Simulation summary

1. the gas-phase dissociative electron attachment e⁻ + IrCp(vtms) → IrCp⁻ + SiMe3(vinyl), vtms: vinyltrimethylsilane: B2GP-PLYP-D3(BJ)//ωB97X-D3(BJ) (remark: not checked against measurements) 0 K thermochemical threshold energy 2.61 eV